Computed values

Formula  Space group  Case  Theory  Result  experimental value
La4Al2O  I4/mmm  -  r2SCAN+D3(BJ)  density of states within about 0.4 eV of the Fermi level 0.821 states/eV per atom  -
UCd2O5  C2/c  N_O (site 2 of 3), site fraction 1/20  PBEsol+SOC  net spin moment of the cell 0.990 μB; largest spin moment on one atom 0.444 μB; largest orbital moment on one atom, in size 0.109 μB  -
Cd2AlIn3O8  R-3m  -  MACE-MPA-0 (machine-learned potential)  transverse speed of sound in a polycrystal 2.785 km/s; elastic Debye temperature 390.8 K  -
Ti3VCN3  R3m  (11-20) surface, 4.4 Å film  DFT (PBEsol)  density of states within about 0.2 eV of the Fermi level 0.534 states/eV per atom  -
Y4N2STe2  C2/m  -  DFT (r2SCAN)  lattice constant a 13.88 Å; lattice constant b 4.022 Å; lattice constant c 10.43 Å  -
ordered Si0.5Ge0.125Sn0.375  P3m1  neutral V_Si (site 3 of 4), 32-atom supercell  revTPSS  density of states within about 0.4 eV of the Fermi level 0.143 states/eV per atom  -
Ga6AlAs5Sb2  R3m  Ge_Al, site fraction 1/4  DFT (r2SCAN)  lattice constant a 4.124 Å; lattice constant c 70.36 Å; mean distance from the doped site to its 4 nearest neighbours 2.643 Å; change in volume per atom 0.448 %  -
4H-elemental silver(11-20) slab  -  5.7 Å slab  SCC-DFTB (tight binding)  surface energy 1.18 J/m2  Ag (Fm-3m): mean surface energy = 1.14 J/m²